First-principles data

| crystal | space group | method | distance between the nearest copper and oxygen atoms [Å] | distance between the nearest iridium and oxygen atoms [Å] | distance between the nearest silver and oxygen atoms [Å] |
|---|---|---|---|---|---|
| AgCuIrO4 | Imma | DFT-r2SCAN | 1.95 | 1.98 | 2.23 |